First-principles data

Calculations on GaIn3Ir8Fe4 (space group Pm-3m) with r²SCAN-L (remark: doubtful: it includes the strain energy of another functional's geometry) yield an enthalpy of formation of -0.09 eV/atom.

With MACE-MPA-0 (machine-learned potential), we obtain for Au5Ge (space group R32) an enthalpy of formation of 0.05 eV/atom.

With GGA-PBEsol, we obtain for Hg2SnMg2Se5 (space group R3m) an enthalpy of formation of -0.62 eV/atom.

With r²SCAN+rVV10, we obtain for TiWPb2O6 (space group C2/m) an enthalpy of formation of -2.17 eV/atom.

With rev-vdW-DF2, we obtain for GaAs5Se6Te3 (space group P3m1) an enthalpy of formation of -0.10 eV/atom.

Calculations on Zr3CaSr2O9 (space group Pm) with DFT-LDA (remark: doubtful: it includes the strain energy of another functional's geometry) yield an enthalpy of formation of -3.87 eV/atom.

With DFT-LDA, we obtain for In3Ga2P4As (space group I-4m2) (remark: doubtful: it includes the strain energy of another functional's geometry) an enthalpy of formation of -0.25 eV/atom.

Calculations on LaYO3 (space group R3) with HSE06 hybrid DFT yield an enthalpy of formation of -3.64 eV/atom.

With PET-OMat-S (machine-learned potential), we obtain for Rb2AgCoCl6 (space group P-3m1) an enthalpy of formation of -1.31 eV/atom.

With GGA-PBEsol, we obtain for GaRu4Y4 (space group C2/m) an enthalpy of formation of -0.34 eV/atom.

Calculations on SrS3 (space group P-421m) with r2SCAN meta-GGA yield an enthalpy of formation of -1.21 eV/atom.

Calculations on NiRhF6 (space group P-3) with DFT-LDA (remark: doubtful: it includes the strain energy of another functional's geometry) yield an enthalpy of formation of -1.84 eV/atom.

With PET-OMat-S+D3(BJ) (machine-learned potential), we obtain for Au2UBa2S5 (space group C2/m) an enthalpy of formation of -1.34 eV/atom.

Calculations on TlCdCsP2 (space group C2/m) with r²SCAN+D3(BJ) (remark: doubtful: it includes the strain energy of another functional's geometry) yield an enthalpy of formation of -0.21 eV/atom.

Calculations on CoCu7 (space group I4/mmm) with optB88-vdW (remark: doubtful: it includes the strain energy of another functional's geometry) yield an enthalpy of formation of 0.09 eV/atom.

With SOGGA, we obtain for AlCr7 (space group I4/mmm) (remark: doubtful: it includes the strain energy of another functional's geometry) an enthalpy of formation of 0.00 eV/atom.